Calculated properties

crystal  space group  system  functional  remark  result
rutile GeO2  P42/mnm  Ga on Ge's site next to a vacancy of O, charge 0, spin 1/2, about Cs symmetry, nucleus: Ge with 5 O at 1.79 to 1.85 Å, 3.63 Å from the atom with the most spin  HSE06  this charge is never the stable one  quadrupole coupling eQVzz/h of ⁷³Ge -25.4 MHz; field-gradient asymmetry η 0.67; net spin on the atom (in its Voronoi cell) 0.063 electrons; net s spin on the atom (in its PAW sphere) 0.005 electrons; net p spin on the atom (in its PAW sphere) 0.007 electrons; net d spin on the atom (in its PAW sphere) 0.004 electrons
TaAs  I41md  free-standing 1.62 nm diameter [110] nanowire, 58 atoms per repeat, as Ta29As29  RPBE on rescaled r²SCAN geometries  this method missed its lab check on elements' work functions; partly reconstructed from the ideal cut; a lower structure may have been missed  work function 4.37 eV
monoclinic zirconia  P2₁/c  Au-on-Zr substitution, N↑ − N↓ equivalent to 1 μB at q = -2 and 0 μB at q = -3, higher-lying local minimum at q = -3  HISS  -  mass-weighted displacement ΔQ between the charge states (-2/-3) 4.57 amu^½ Å; largest displacement of an atom between the charge states (-2/-3) 0.39 Å
reaction [WO₂(HPO₄)(OH)(H₂O)₂]⁻ + H₃PO₄ ⇌ [WO₂(H₂PO₄)₂(OH)(H₂O)]⁻ + H₂O in aqueous solution  -  ligand, in any protonation state: phosphate  ωB97M-V/SMD//B3LYP-D4 with 12 explicit outer waters  not checked against measurements, and ωB97M-V/SMD's mean absolute error on binding constants is 2.5 log units  log10 of the equilibrium constant at 25 °C -1.2; standard Gibbs energy of reaction at 25 °C 6.7 kJ/mol
cubic dysprosium oxide  -  Ag-on-Dy substitution, site 8a, first shell 6 × O at 2.28 Å on average, μ_i = μ_i(elemental)  HSE06  the guest's 4f shell is frozen; not checked against measurements  formation energy with Fermi level in mid gap 9.47 eV; most stable charge with Fermi level in mid gap -2 e; formation energy with Fermi level at valence band top (charge +2) 8.91 eV; formation energy with Fermi level at valence band top (charge +1) 9.56 eV; formation energy with Fermi level at valence band top (charge 0) 10.63 eV; formation energy with Fermi level at valence band top (charge -1) 12.44 eV
bare Mo(110)  -  C atom (bonded to H and 2 C, and to 2 Mo of the surface; one of 3 alike) of intact adsorbed MgCp2, coverage 0.89 per nm²  r²SCAN on r²SCAN+rVV10 geometries  partly dissociated, with a bond stretched by over 18%  Bader charge of C (ground state) -0.32 e; Bader charge of C (with the core hole, counting its charge) -1.17 e; adsorbate's gain of Bader electrons with the core hole (which overstates the charge transfer) 0.86; range of the initial-state C 1s shifts over the like atoms (highest less lowest) 0.14 eV
amorphous Ga-Zn mixed oxide with a molar Ga-to-Zn ratio of 5:1  -  O atom (bonded to 2 Ga and 1 Zn; 3.03 Å from the defect) at interstitial H (charge -1; as H on metal; nearest metals Zn at 1.7 Å, Ga at 1.7 Å, Zn at 2.8 Å, Ga at 3.1 Å and Ga at 3.1 Å)  LAK on r²SCAN geometries  such values missed their lab check; a learned potential made the glass; usually not the lowest form at this charge; the sign means little, as η is near 1  quadrupole coupling C_Q of ¹⁷O -4.76 MHz
tetragonal niobium trialuminide (NbAl₃)  I4/mmm  Cl in an interstitial position, Cl at its preferred site, with 5 Al and 1 Nb in its coordination shell  r²SCAN  -  shortest Cl-Al distance 2.17 Å; shortest Cl-Nb distance 2.32 Å; distance of Cl from the nearest ideal Al site 1.62 Å
a-InGaZnO₄ model prepared by cooling at 270 K/ps  -  O atom (neighbours Ga at 1.84 Å (which has 4 O), In at 2.10 Å (5 O), In at 2.13 Å (6 O)), defect-free, melt-quenched sample 8, broadened by 1 eV, energy scale aligned to the experimental peak of ZnO  r²SCAN with a full core hole  not checked against measurements; a learned potential made the glass  peak cross-section of the O K-edge absorption (1st of 3 peaks) 1.00 Mb; peak cross-section of the O K-edge absorption (2nd of 3 peaks) 0.62 Mb; peak cross-section of the O K-edge absorption (3rd of 3 peaks) 0.69 Mb
Si0.5Ge0.5(100), with OH on each dimer's Si and H on its Ge, on alternate sides of the row  -  surface Ge atom (bonded to H, Si and Ge, and to Ru of the adsorbate; 1.4 Å below the adsorbate-free surface's top heavy atom) beside reacted RuO4 (split into O2Ru (on Ge and Si), O (on Si) and O (on Ge and Si)), coverage 0.82 per nm²  r²SCAN+rVV10  one random arrangement of the alloy; other products may be lower  bond length Ge-H 1.55 Å; bond length Ge-Si 2.38 Å; bond length Ge-Ge 2.44 Å; bond length Ge-Ru (to the adsorbate) 2.44 Å
non-crystalline Hf₂Si₂O₅N₂  -  reaction Hf-N + H2 → Hf-H + H-N of one molecule with one Hf-N bond, at one 2.01 Å bond picked for a low transition state, with the attacked Hf bonded to 3 O and 2 N, and the leaving N to 4 Hf at angles of 96°, 103° and 151° to the bond, in the product  r²SCAN+rVV10  a learned potential made the glass; other bonds change too; the attacked bond doesn't fully break  Bader charge of the attacked Hf 2.45 e; Bader charge of the leaving N -1.62 e; Bader charge of the molecule's attacking H -0.56 e; Bader charge of the transferred H 0.37 e
(011̄2) surface of α-AlF₃ at its hexacoordinate site  -  reaction Al(NH3)* + NH3(g) → Al(NH3)2* at a top Al atom (originally bonded to 6 F), cell area 1.92 nm²  rev-vdW-DF2//r²SCAN+rVV10  not checked against measurements; a state may be metastable  reaction energy of the ligand's uptake -0.12 eV